r²SCAN predicts that Pb3Mn2Se2Te3 [R3m] (remark: not the ground state) has a mean electron effective mass of 0.19 electron masses.

SCAN+rVV10 predicts that GeSiS2Se2 [C2] has a mean electron effective mass of 0.63 electron masses.

TASK predicts that magnesium tin nitride (MgSnN2) [P3m1] has a mean electron effective mass of 0.13 electron masses.

r²SCAN predicts that Ga2BaTe4 [P4/nbm] has a mean electron effective mass of 0.25 electron masses.

PBEsol+U gives ZnLuGaSe2STe [P1] a mean electron effective mass of 0.53 electron masses.

HSE06 gives LuTeCl [P4/nmm] a mean electron effective mass of 0.34 electron masses.

vdW-DF-cx gives CuYSrS3 [Cmcm] a mean electron effective mass of 0.65 electron masses.

GGA-PBEsol gives BiAgNa2 [Cmcm] a mean electron effective mass of 0.15 electron masses.